Simulation summary

Task: estimate the DFT (r2SCAN) result for SnZrCl6 (space group R-3, #148) (+1.6% uniaxial deformation along [0001], cell otherwise fixed) (remark: without LO-TO splitting).
Answer: highest zone-center phonon 322 cm⁻¹

Task: estimate the DFT (r2SCAN) result for BiSO3F (space group P21/m, #11).
Answer: volume 17.3 Å³ per atom

Task: estimate the DFT (r2SCAN) result for oP10-CrB4.
Answer: density of states within about 0.4 eV of the Fermi level 0.108 states/eV per atom

Task: estimate the hybrid DFT (HSE06) result for V2GaC (space group R-3m, #166) (remark: without LO-TO splitting).
Answer: highest zone-center phonon 727 cm⁻¹

Q: What does optB88-vdW give for HgCd2S2Se (space group R3m, #160)?
A: The calculated band gap is 0.00 eV.

Q: What does hybrid DFT (HSE06) give for Li5NBr2 (space group Immm, #71) ([010]–[100] shear strain: +2.25%)?
A: The calculated smallest direct gap is 3.531 eV, the energy relative to the unstrained cell is 0.618 meV/atom and the shear stress is 0.515 GPa.

Q: What does DFT (LDA) give for Li3POSe3 (space group Cm, #8)?
A: The electron effective mass is 0.77 electron masses.

Q: What does MACE-MPA-0 (machine-learned potential) give for LiAgS (space group Cmme, #67) (remark: without LO-TO splitting)?
A: The highest zone-center phonon is 335 cm⁻¹.

Task: estimate the HISS result for TiFePt2 (space group Fmmm, #69).
Answer: density of states within about 0.4 eV of the Fermi level 0.290 states/eV per atom, spin polarisation near the Fermi level -6.13 % and largest spin moment on one atom 3.490 μB

Q: What does DFT-PBEsol give for rock-salt ZnO (space group Fm-3m) (+0.5% uniaxial strain along [001])?
A: The energy relative to the unstrained cell is 0.087 meV/atom and the uniaxial stress, positive in tension is 0.707 GPa.

Task: estimate the MACE-MPA-0 (machine-learned potential) result for AuSi2P3 (space group Imm2, #44).
Answer: bulk modulus 89 GPa

Task: estimate the r²SCAN+D3(BJ)-ATM result for K2Ca2BiAs (space group P4mm) (+0.75% biaxial strain in the (001) plane).
Answer: mean electronic relative permittivity 5.747 and long-wavelength refractive index (mean over directions) 2.397

Task: estimate the DFT (LDA) result for NaK2OCl (space group P4/mbm, #127) (remark: doubtful).
Answer: hole mass (harmonic mean over directions) 1.284 m_e

Task: estimate the PET-MAD-S 1.6 (machine-learned potential) result for VTaGe4 (space group C2/m).
Answer: volume 15.2 Å³ per atom

Q: What does OFR2 give for NbCo2Al3 (space group P4/mmm)?
A: The volume is 12.9 Å³ per atom.

Q: What does DFT-PBEsol give for NaLi2TaSSe3 (space group Cm, #8)?
A: The electron effective mass is 1.45 electron masses.